DFT-r2SCAN predicts that the asymmetric 43.1° grain boundary (3 -15 5)/(13 -9 3) (Σ37) in fcc Cu (remark: not checked against measurements) has a γ_GB of 1.06 J m⁻².
DFT-r2SCAN gives a Sb-for-Ga substitution in α-GaN (ground-state structure at each charge state q) (remark: not checked against measurements) an E(+2/+1) - E_VBM of 1.77 eV, a shift per unit pressure of the (+2/+1) defect level measured from the valence band edge, E_T − E_V of 22 meV/GPa and a pressure dependence of the (+2/+1) level depth below E_C, d(E_C − E_T)/dP of 14 meV/GPa.